Calculated properties

We ran G0W0@ωB97X-D3(BJ)//ωB97X-D3(BJ) on gaseous WClBr3 (name: tribromochlorotungsten) (remark: not checked against measurements) and found that its binding energy of occupied level 7 (counted from the highest, with levels of like energy grouped) is 12.6 eV, its binding energy of occupied level 8 (counted from the highest, with levels of like energy grouped) is 12.9 eV, its binding energy of occupied level 9 (counted from the highest, with levels of like energy grouped) is 13.3 eV, its binding energy of occupied level 10 (counted from the highest, with levels of like energy grouped) is 13.3 eV, its binding energy of occupied level 11 (counted from the highest, with levels of like energy grouped) is 14.2 eV and its binding energy of occupied level 12 (counted from the highest, with levels of like energy grouped) is 24.3 eV.
We ran r2SCAN meta-GGA on amorphous indium tin zinc oxide (In:Sn:Zn = 3:1:2 in atomic ratio) with interstitial hydrogen (mean over sites) (remark: a learned potential made the glass; not checked against measurements) and found that its lowest single-hop barrier (charge +1, the proton moves to another O) is 0.60 eV.
We ran RPBE on O segregant at the N-terminated Ir(111)/WC-type TaN(0001) coincidence interface (one solute atom per 1.02 nm², matched at 16:13 surface cells, rotated by 13.9°, TaN strained by 2.7% and 2.7%) (remark: not checked against measurements; an idealized interface, with no sites tried inside the TaN) and found that its segregation energy from a substitutional site in bulk Ir (negative if bound) (most stable site) is -2.29 eV.
We ran ωB97M-V/SMD//B3LYP-D4 with 12 explicit outer waters on the H⁺-releasing reaction of aqueous [Ag(C2O4)(H2O)2]⁻ to [Ag(C2O4)(OH)]²⁻ + H2O + H⁺ (ligand, in any protonation state: oxalate) (remark: this method missed its lab check; the method's mean absolute error on like measurements is 1.6 log units) and found that its pKa at 25 °C is 11.0 and its standard Gibbs energy of reaction at 25 °C is 62.7 kJ/mol.
We ran r2SCAN+rVV10 on a C atom (bonded to 2 H, O and C; one of 4 alike) of intact adsorbed Si(OEt)4 on dried amorphous SiO2, with strained, exposed Si and 1.4 free OH per nm² (coverage 0.69 per nm²) (remark: one small patch, and a learned potential made the glass; the surface is metastable, as it has a lower form; at best metastable, as a reacted form is lower) and found that its bond length C-H is 1.09 Å, its bond length C-O is 1.46 Å, its bond length C-C is 1.51 Å and its height above the adsorbate-free surface's top heavy atom is -0.7 Å.
We ran r2SCAN meta-GGA on an O atom (bonded to 3 Ga; 3.17 Å from the defect) (the higher in shift of 2 such) at an O vacancy (charge +2; the missing O was bonded to 3 Ga; nearest metals Ga at 1.9 Å, Ga at 2.8 Å, Ga at 2.9 Å, Ga at 3.1 Å and Ga at 3.6 Å) in amorphous Ga-Zn oxide (Ga:Zn = 5:1) (remark: not checked against measurements; a learned potential made the glass; includes a lasting rearrangement of the glass; without the cell's charged background, about 0.2 eV higher per unit of positive charge; with the core hole its sign may differ) and found that its initial-state O 1s binding-energy shift (relative to its element's mean in the defect-free film) is 0.27 eV and its initial-state O 1s binding-energy shift (relative to the same atom without the defect) is -0.06 eV.
We ran r2SCAN+rVV10 on the band of the rock of SiH3 bonded to Ge (2 modes per cell) at the reacting site after the step SiH4(g) → SiH3* + H* (at two bonded surface atoms (bare Ge and bare Ge)) on otherwise H-saturated Si(110) surface (1.3 nm² cell) (remark: not checked against measurements; the product may have lower forms) and found that its infrared intensity (per cell, field normal to the surface) is 1.2 km/mol.
We ran r2SCAN+rVV10 on wurtzite GaN with Mg on 16.7% of the cation sites and Ti on 16.7% of the cation sites ((0001) film at -2% biaxial strain, one quasi-random Ga32Mg8Ti8N48 cell, uniform polarization reversal through the layered hexagonal structure) (remark: this method missed its lab check; real films switch at far lower fields) and found that its intrinsic coercive field from the path's steepest slope (forward) is 38.3 MV/cm and its intrinsic coercive field from the path's steepest slope (backward) is 37.6 MV/cm.
When missing O atom near the interface of a SiO2 film on GaN(1-100) (2.3 Å into the amorphous SiO2 from interface 1, at a site bonded to 2 Si) is calculated with HSE06 hybrid DFT (remark: one site in one model; this method missed its lab check), the transition level above valence band of GaN (+2/0) is 1.41 eV, the transition level below conduction band of GaN (+2/0) is 1.80 eV, the transition level above valence band of amorphous SiO2 (+2/0) is 2.38 eV and the transition level below conduction band of amorphous SiO2 (+2/0) is 5.09 eV.
We ran r2SCAN+rVV10//rev-vdW-DF2 on H2O on the (0001) surface of ruthenium precovered with 2.9 CH2CHCH2 species per nm² (1.02 nm² cell) (remark: the same calculation in rev-vdW-DF2 missed its lab check on clean surfaces; it binds differently on the clean surface) and found that its change in adsorption energy from the clean surface (positive if weaker) is 0.17 eV.
When the reaction Ti(N(CH3)2)2Cl2* + Si* → Ti(N(CH3)2)2Cl* + SiCl* on Si-terminated C54-TiSi2(111) precovered with 8.8 Si per nm² (1.82 nm² cell) is calculated with RPBE//rev-vdW-DF2 (remark: the search may have missed a lower arrangement of the layer; the barrier may be too low, as DFT didn't follow the whole path), the activation barrier from the separately adsorbed reactants is 0.69 eV.
We ran rev-vdW-DF2 on the band of the antisymmetric C-H stretch of CH2 bonded to C and Ru (2 modes per cell) at the reacting site after the step Ru(dmbd)(CO)3 → Ru(dmbd)(CO)2* + CO* (dmbd = 2,3-dimethylbutadiene) on clean W(110) (1.1 nm² cell) (remark: the product may have lower forms) and found that its mean length of the stretching bonds is 1.093 Å.
When Mg and Si co-doped wurtzite AlN (8.33% and 8.33% of cation sites, respectively) ((0001) film at +1% biaxial strain, one quasi-random Al40Mg4Si4N48 cell, uniform polarization reversal through the layered hexagonal structure) is calculated with HSE06 on r2SCAN+rVV10 geometries (remark: not checked against measurements), the switching barrier is 344.1 meV per formula unit.
When the Mg atom occupying one Sc site at a Σ11 (113)/[1-10] symmetric tilt grain boundary in Cu3Au-type Al3Sc (substituting on the most open Sc site, one solute atom per 1.11 nm²) is calculated with r2SCAN meta-GGA (remark: not checked against measurements), the segregation energy from a substitutional site in bulk Al3Sc (negative if bound) is -0.16 eV.
We ran r2SCAN meta-GGA on an O atom (neighbours Ga at 1.82 Å (which has 4 O), Ga at 1.89 Å (4 O), Ga at 2.23 Å (5 O); 3.09 Å from the defect) at an O vacancy holding one H (charge -1; as H on metal; the missing O was bonded to 1 In and 2 Zn; nearest metals Zn at 1.7 Å, Zn at 1.9 Å, In at 2.3 Å, Ga at 3.3 Å and Ga at 3.7 Å) in amorphous oxide with a metal composition of In:Ga:Zn = 1:2:1 (remark: such values missed their lab check; a learned potential made the glass; metals trap two of the electrons, and in HSE06 such forms are almost never as stable as charge +1) and found that its quadrupole coupling C_Q of ¹⁷O is 4.30 MHz and its field-gradient asymmetry η is 0.69.
When bcc Mo Σ3 (111)[1-10] symmetric tilt grain boundary containing Ar solute (one solute atom per 0.69 nm²) is calculated with GGA-PBEsol (remark: the same calculation in r2SCAN missed its lab check), the segregation energy from a substitutional site in bulk Mo (negative if bound) (most stable site) is -1.61 eV.
We ran harmonic transition-state theory on r2SCAN+rVV10//rev-vdW-DF2 on SiH3CH3* → SiH2CH3* + H* over Si-terminated TaSi2(10-12) in the presence of 3.9 N(CH3)2 per nm² (1.53 nm² cell) (remark: the same calculation in rev-vdW-DF2 missed its lab check on clean surfaces' barriers; the surface itself rearranges; the layer rearranges into a higher form than its reference, and a lower one may exist; getting through the layer probably has a higher barrier) and found that its log10 of the backward rate constant in s⁻¹ (300 °C, per site at unit coverages) is 4.7 and its log10 of the reaction probability per collision from the gas (300 °C, if the layer doesn't block it) is -1.1.
We ran GGA-PBEsol on the (103)[010] symmetric tilt grain boundary in C11b MoSi2 (pulled along its normal at 0 K with the lateral lattice held, 36-site bicrystal 3.2 Å across at its narrowest with boundaries 12 Å apart, 450 eV cutoff, strain counted from the clean bicrystal's length, tension positive) (remark: not fully relaxed) and found that its normal stress (at 15% strain) is 21.3 GPa.
When a Si atom (bonded to 4 N at 1.72 to 1.78 Å; 2.7 Å from the defect's centre; 3.8 Å into the amorphous Si3N4 from the interface) at an N vacancy (charge +1; 1.6 Å into the amorphous Si3N4 from the interface) in a stack of Si3N4 layer on the (001) surface of silicon is calculated with r2SCAN ΔSCF on HSE06 geometries (remark: atoms' shifts narrowly missed their lab check; one small model of the interface; the frozen core made Si's shifts 12% too large in test molecules; includes this model's interface dipole), the core-level Si 2p binding-energy shift (relative to the mean line inside the Si without the defect) is 3.06 eV.
We ran DD-r2SCAN on the O_N–Al_Si complex in β-trisilicon tetranitride (in its lowest form at each charge) (remark: not checked against measurements) and found that its relaxation volume (charge 0) is 2.5 Å³, its slope of the formation energy with tensile biaxial strain in the (001) plane (charge 0) is -39 meV/%, its slope of the formation energy with tensile strain under uniaxial stress along [100] (charge 0, minimum over orientations) is -29 meV/% and its slope of the formation energy with tensile strain under uniaxial stress along [100] (charge 0, maximum over orientations) is 7 meV/%.
When the reaction W(CO)6 → W(CO)5* + CO (neutral ligand's displacement) on hydroxylated alpha-Al2O3 (0001) surface with 15.3 bridging OH groups per square nanometre (1.37 nm² cell) is calculated with transition-state theory on rev-vdW-DF2//r2SCAN+rVV10 (remark: not checked against measurements; a lower path may exist), the log10 of the rate of crossing the barrier in s⁻¹ (from the gas at 1 Torr, per free site, 100 °C) is -16.9, the log10 of the rate of crossing the barrier in s⁻¹ (from the gas at 1 Torr, per free site, 200 °C) is -13.1, the log10 of the rate of crossing the barrier in s⁻¹ (from the gas at 1 Torr, per free site, 300 °C) is -10.6, the log10 of the rate of crossing the barrier in s⁻¹ (from the gas at 1 Torr, per free site, 400 °C) is -8.8, the log10 of the rate constant of crossing the barrier in s⁻¹ (from the adsorbed state, 100 °C) is -9.0 and the log10 of the rate constant of crossing the barrier in s⁻¹ (from the adsorbed state, 200 °C) is -4.3.
We ran DD-r2SCAN on Pt on In's site in zinc-blende InP (space group F-43m) (net spin 2 μB at charge +1 and 3 μB at charge 0) (remark: the spin is unsure) and found that its transition level above valence band (+1/0) is 0.33 eV and its transition level below conduction band (+1/0) is 1.14 eV.
When the reaction (CH3)2NNH2* → N(CH3)2* + NH2* on Ir(111) precovered with 1.9 hfac per nm² (1.61 nm² cell, hfac: hexafluoroacetylacetonate) is calculated with optB88-vdW//rev-vdW-DF2 (remark: the same calculation in rev-vdW-DF2 missed its lab check on clean surfaces' barriers; the clean surface's cell may differ in width), the energy of the transition state less that on the clean surface, both relative to the gas is -0.36 eV.
We ran LAK on r2SCAN geometries on a Zn atom (bonded to 4 O; 3.55 Å from the defect) at an O vacancy holding one H (charge +1; as H on metal; the missing O was bonded to 2 In and 2 Zn; nearest metals Zn at 1.9 Å, Zn at 2.2 Å, In at 2.4 Å, In at 2.4 Å and Zn at 3.1 Å) in amorphous In-Zn oxide (In:Zn = 1:3) (remark: such values missed their lab check; a learned potential made the glass) and found that its quadrupole coupling C_Q of ⁶⁷Zn is 12.3 MHz.
When the gas-phase dissociation SbMe2(NEtMe) → SbMe(NEtMe) + CH3 is calculated with r2SCAN-D4//ωB97X-D3(BJ) (remark: not checked against measurements), the bond dissociation energy at 0 K is 2.19 eV.
When a C atom (bonded to 3 H and C; one of 2 alike) of intact adsorbed AlMe2(OiPr) on clean anatase-TiO2(101) slab (coverage 0.86 per nm²) is calculated with HSE06 ΔSCF on r2SCAN+rVV10 geometries (remark: not checked against measurements), the core-level C 1s binding-energy shift (relative to C bonded to 3 H and C in gaseous AlMe2(OiPr)) is -0.53 eV.
When the aqueous cleavage of the Si-N bond of Si(OSiH3)(NH2)2-NHSiH3 (a cluster model of silicon oxynitride) by H2F3⁻ (3 further explicit waters, etchant at 1 mol/L, associative path) is calculated with r2SCAN-D4/SMD//B3LYP-D4 (remark: this method missed its lab check; the change with temperature is unreliable; probably overstates the barrier, as another protonated group would leave first; ωB97M-V's Si-N barriers are far below those from measured etch rates), the log10 of the Eyring rate per bond in s⁻¹ (80 °C, 1 mol/L of etchant) is 4.5.
We ran r2SCAN meta-GGA on an O atom (bonded to 3 In; 2.17 Å from the defect) at interstitial H (charge +1; as a hydroxyl; nearest metals Zn at 2.4 Å, In at 2.7 Å, In at 2.8 Å, In at 3.0 Å and In at 3.5 Å) in amorphous In-Zn mixed oxide with a molar In-to-Zn ratio of 5:1 (remark: not checked against measurements; a learned potential made the glass; without the cell's charged background, about 0.2 eV higher per unit of positive charge; with the core hole its sign may differ) and found that its initial-state O 1s binding-energy shift (relative to its element's mean in the defect-free film) is 0.06 eV and its initial-state O 1s binding-energy shift (relative to the same atom without the defect) is 0.52 eV.
We ran RPBE//rev-vdW-DF2 on the reaction ZrBr4* + Al* → ZrBr3* + AlBr* on Al-terminated D023-ZrAl3(110) (remark: the saddle is only one stage's, and another may be higher; the barrier may be too low, as DFT didn't follow the whole path; DFT didn't follow the whole path) and found that its activation barrier from the separately adsorbed reactants is 0.85 eV.
When a Zn atom (bonded to 4 O; 3.80 Å from the defect) at an O vacancy holding one H (charge -1; as H on metal; the missing O was bonded to 1 Ga and 2 Zn; nearest metals Ga at 1.5 Å, Zn at 1.5 Å, Zn at 1.9 Å, Zn at 3.1 Å and Zn at 3.2 Å) in amorphous Ga-Zn mixed oxide with a molar Ga-to-Zn ratio of 1:5 is calculated with LAK on r2SCAN geometries (remark: such values missed their lab check; a learned potential made the glass; it may ionize in a larger cell; metals trap two of the electrons, and in HSE06 such forms are almost never as stable as charge +1), the quadrupole coupling C_Q of ⁶⁷Zn is -19.6 MHz.
We ran r2SCAN on r2SCAN+rVV10 geometries on a freestanding (01-12)-oriented α-Al2O3 (corundum structure, R-3c) film 8 cation layers thick (indexed on a 4.8 × 4.8 × 13.0 Å cell, 2×2 cell, bare, doped with 2 Mg for Al and 1 O vacancy per 97 Å² cell, dopants in the second cation layer) (remark: not checked against measurements; includes a move of the O vacancy to the surface) and found that its solution energy (taking up rock-salt MgO and giving off corundum) is 0.657 eV per Mg and its change on doping in the vacuum-level step (face near the dopants minus far face) is -0.19 eV.
We ran DLPNO-CCSD(T)/CBS//B3LYP-D4 plus ωB97M-V/SMD solvation on the aqueous oxidation of the Si-Si bond of SiF3-SiH2PH2 (a cluster model of phosphorus-doped silicon) by HO2⁻ (3 further explicit waters, etchant at 1 mol/L, multistep oxidation) (remark: this method missed its lab check; the change with temperature is unreliable) and found that its log10 of the Eyring rate per bond in s⁻¹ (80 °C, 1 mol/L of etchant) is 8.7.